Calculated properties

rock salt burnt lime, biaxially strained by +1.6% in the (111) plane, cell otherwise fixed | r2SCAN meta-GGA | static dielectric constant κ: 15.5; vs measured: unstrained CaO (Fm-3m): static permittivity = 11.8 (ceramic, at 1 MHz)
Hf2Pt2GeSn [R3m] | DFT (PBEsol) | CBM effective mass: 0.85 m_e
niobium(IV) selenide [P42/mnm, no. 136], at 2.5 gigapascals | DFT (PBEsol) | computed electronic band gap: 0.00 eV; vs measured: NbSe2 (trigonal prismatic polymorph) at ambient pressure: band gap = 0 eV (a metal, no gap)
ZrMoSi6 [P4/mmm, no. 123], cell parameters taken from ZrMoAl6 | BEEF-vdW | computed electronic band gap: 0.00 eV
Zr3P4 [I-43d, no. 220] | DFT (PBEsol) | mean atomic volume: 16.9 A^3/atom
BaCaMo4O8 [Amm2, no. 38], under uniaxial strain of +2.4% in the [001] direction | DFT (PBEsol) (remark: without LO-TO splitting) | highest optical phonon frequency at Γ: 634 cm-1
SrCa3Ni4C4 [I-42m] | PET-OMat-S (machine-learned potential) | mean atomic volume: 16.6 A^3/atom
RhPtO2 [R-3m, no. 166] | mBEEF | D(E) averaged from about 0.4 eV below to about 0.4 eV above E_F: 0.141 states/eV per atom
Se [C2/m] | r²SCAN+D3(BJ) | a-axis length: 11.37 Å | lattice constant b: 8.040 Å | lattice parameter c: 5.605 Å | ρ_calc: 4.522 g cm⁻³ | mean nearest-neighbour (NN) spacing: 2.159 Å | ∠(a, c) of the conventional cell: 115.1 degrees; vs measured: Se (hexagonal, P3121): density = 4.808 g/cm³ (299 K)
Pb3SnSe4 [R-3m], -3% biaxial strain in the (0001) plane, other dimensions held | GFN1-xTB (tight binding) | E_strain: 30.16 meV per atom | average of the two in-plane principal stresses (tension taken as positive): -6.775 GPa
MgCd2Se3 [Cmc21, no. 36], biaxially strained by +2% in the (001) plane, cell otherwise fixed | DFT (PBEsol) | E_strain: 7.420 meV per atom | average of the two in-plane principal stresses (tension taken as positive): 2.081 GPa
ZrIrSb [F-43m, no. 216] | PET-OMat-S+D3(BJ) (machine-learned potential) | lowest optical phonon frequency at Γ (imaginary shown as negative): 173.2 cm-1